First-principles data

GGA-PBEsol gives the (111) surface of Hf6Zr2N (space group Fm-3m) (10.3 Å film) an electronic DOS in a window of about ±0.2 eV centered on the Fermi energy of 1.199 states/eV per atom.
rMS-RPBEl gives the (1 1 0) face of cubic TiPdZn<sub>2</sub> (space group F-43m, cubic) (d<sub>slab</sub> = 10.8 Å) an electronic DOS in a window of about ±0.2 eV centered on the Fermi energy of 0.556 states/eV per atom.
r²SCAN+rVV10 predicts that hexagonal CrRu<sub>3</sub> (space group P-6m2, hexagonal) has an electronic DOS in a window of about ±0.2 eV centered on the Fermi energy of 0.928 states/eV per atom and a mean Fermi velocity ⟨v<sub>F</sub>⟩ of 4.586 10⁵ m/s.
HISS gives tetragonal Ti<sub>3</sub>Mo<sub>2</sub>Pt (space group P4/mmm, tetragonal) an electronic DOS in a window of about ±0.2 eV centered on the Fermi energy of 0.771 states/eV per atom.